DFT results

| Formula | Case | Method | Remark | Stable charge with the Fermi level at the VBM of 4H-SiC [e] | Stable charge with the Fermi level at the CBM of 4H-SiC [e] |
|---|---|---|---|---|---|
| near-interface carbon interstitial in SiO2/4H-SiC(1-100) | 0.1 Å into the amorphous SiO2 from interface 1, bonded to 1 C + 1 O + 1 Si at charge +2, bonded to 1 C + 3 Si at charge -2 | HISS | one site in one model; shallow levels aren't counted; includes a wider rearrangement of the stack | 2 | -1 |